We ran DFT-PBEsol on PtCoNi2Ge2Si2 [Pm] and found that its shortest bond length from Ni to its first coordination sphere is 2.274 Å and its longest center-to-vertex distance in the Ni coordination polyhedron is 2.809 Å.

We ran DFT-PBEsol on Ti3NiSi4 [Pm] and found that its shortest bond length from Ni to its first coordination sphere is 2.273 Å and its longest center-to-vertex distance in the Ni coordination polyhedron is 2.855 Å.

When Ni₃Cu₃Sn₂ [Pm] is calculated with DFT-PBEsol, the shortest bond length from Ni to its first coordination sphere is 2.534 Å and the longest center-to-vertex distance in the Ni coordination polyhedron is 2.827 Å.

When Fe3Pt6Ni2Ag [C2/m] is calculated with DFT-PBE, the shortest bond length from Ni to its first coordination sphere is 2.662 Å and the longest center-to-vertex distance in the Ni coordination polyhedron is 2.798 Å.

When Ag₄CuNiSn₂ [Pm] is calculated with DFT-PBE, the shortest bond length from Ni to its first coordination sphere is 2.697 Å and the longest center-to-vertex distance in the Ni coordination polyhedron is 3.226 Å.

When NiAl₅ [C2/m] is calculated with DFT-r2SCAN, the shortest bond length from Ni to its first coordination sphere is 2.714 Å and the longest center-to-vertex distance in the Ni coordination polyhedron is 2.765 Å.

When PbNiCl4 [C2/m] is calculated with rev-vdW-DF2, the shortest bond length from Ni to its first coordination sphere is 2.404 Å and the longest center-to-vertex distance in the Ni coordination polyhedron is 2.453 Å.

We ran DFT (LDA) on CoPt₇Ni₆ [C2/m] and found that its shortest bond length from Ni to its first coordination sphere is 2.567 Å and its longest center-to-vertex distance in the Ni coordination polyhedron is 2.677 Å.

We ran DFT-PBE on RuCo₂NiSi₈ [C2/m] and found that its shortest bond length from Ni to its first coordination sphere is 2.339 Å and its longest center-to-vertex distance in the Ni coordination polyhedron is 2.382 Å.

When ordered Ta₀.₅Nb₀.₅NiAl₂ [Cm] is calculated with DFT-PBEsol, the shortest bond length from Ni to its first coordination sphere is 2.601 Å and the longest center-to-vertex distance in the Ni coordination polyhedron is 2.914 Å.

When ordered TiNiGe₀.₅Si₁.₅ [Pm] is calculated with DFT-PBE, the shortest bond length from Ni to its first coordination sphere is 2.295 Å and the longest center-to-vertex distance in the Ni coordination polyhedron is 2.493 Å.

When Ti₇NiSi₈ [Pm] is calculated with DFT-PBEsol, the shortest bond length from Ni to its first coordination sphere is 2.298 Å and the longest center-to-vertex distance in the Ni coordination polyhedron is 2.489 Å.